Computed values

Experimentally, VGa (phase not stated) has a band gap of 0 eV (a metal, no gap). According to N12-SX, VGa (space group Cmmm) has a computed band gap of 0.0 eV.

At the r2SCAN+D3(BJ)-ATM level, the Y-Ir-Au compound Y₃Ir₂Au (space group P4/mmm, #123) shows a computed band gap of 0.0 eV.

According to HSE06, the Ta-Nb-Co compound TaNbCo₆ (space group Fm3̄m, #225) (+3% biaxial strain in the (110) plane, other dimensions held) has a computed band gap of 0.0 eV.

According to LDA, Ba₅Sb₂P₂ (space group Cc, #9) has a computed band gap of 0.6 eV.